Calculated properties

Formula  System  Method  Remark  Atomic charge of the reacting In atom at the transition state from Bader analysis [e]  Atomic charge of the reacting P atom at the transition state from Bader analysis [e]
pristine InP(110) surface  etch step *InCl + Cl2(g) → *InCl-Cl + Cl (on 1 P), where Cl is shared with In (Cl2 splitting its Cl-Cl bond; once the site has reacted with 1 Cl2), 1.47 nm^2 surface supercell  r²SCAN+rVV10  the saddle covers only a later part of the step  1.27  -0.08